First-principles data

At the r2SCAN level, substitutional O on the S site (O(S)) (3-fold site) in cubic AlV4S8 [No. 216] (with 12.5% oxygen) (remark: doubtful) shows a net spin moment of the cell of 4.999 μB and a largest spin moment on one atom of 1.393 μB. At the PBEsol level, a (001) slab of Y5GeTe4 (around 9 Å in thickness) shows a work function of 3.11 eV. According to PET-MAD-S 1.6 (machine-learned potential), Hf6IrPt [Pm-3] has an energy of mixing from Hf3Pt and Hf3Ir in the Pm-3n structure of -1.054 meV/atom. According to HSE12, a neutral Ta vacancy (V(Ta)) in tetragonal TaYGe [No. 139] (30 atoms/cell) has a density of states within about 0.4 eV of the Fermi level of 0.604 states/eV per atom. According to rev-vdW-DF2, the tetragonal InIr2Hf(100) surface [No. 139] (film thickness 8.6 Å) has a work function of 4.50 eV. According to PBEsol, the rhombohedral CsClF6(11-20) surface [No. 148] (film thickness 3.9 Å) has an electron affinity of 4.81 eV. At the r2SCAN level, Sc substituting for Zr in ZrMnFeP2 [I-4m2] (1 in 5) shows a substitution energy of -0.29 eV. At the PBEsol level, hexagonal Ni3MnSc2 [No. 194] shows an energy of formation of -0.41 eV per atom. According to r2SCAN, tetragonal SnPt6Ti [No. 123] has a density of states within about 0.4 eV of the Fermi level of 0.409 states/eV per atom. At the r2SCAN level, substitutional Ni on the Mn site (Ni(Mn)) in tetragonal FeMn2V3 [No. 123] (on 1 of 8 sublattice sites) (remark: doubtful) shows a lattice constant a of 2.973 Å, a lattice constant c of 8.953 Å, a mean distance from the doped site to its 8 nearest neighbours of 2.571 Å and a change in volume per atom of -0.916 %. According to r²SCAN+rVV10, S substituting for O (next to 2 Ge and 1 Si) in GeSiO4 [Cmmm] (1 in 32) has a substitution energy of 6.64 eV. According to HSE06, Si substituting for As (9-fold site) in YRu6As4 [P-6m2] (1 in 12) has a density of states within about 0.4 eV of the Fermi level of 0.358 states/eV per atom. According to r2SCAN, substitutional Pb on the Pt site (Pb(Pt)) in 1T-PtTe2 (on 1 of 9 sublattice sites) (remark: doubtful) has a substitution energy of 1.68 eV. At the MACE-MPA-0 (machine-learned potential) level, hexagonal CrHfP [No. 189] shows an energy of formation of -0.89 eV per atom. At the LDA level, substitutional P on the Bi site (P(Bi)) in orthorhombic BiAuCs2 [No. 63] (on 1 of 8 sublattice sites) shows a calculated widest gap near the Fermi level of 0.669 eV and a calculated gap between filled and empty levels of 0.669 eV. At the HSE06 level, the tetragonal Sn2Pd4La(001) surface [No. 136] (film thickness 10.6 Å) shows a calculated band gap of 0.00 eV.